| Formula | Space group | Functional | Average volume per atom [Å³ per atom] |
|---|---|---|---|
| ordered Sn0.375Si0.625 | Cmm2 | GGA-PBEsol | 25 |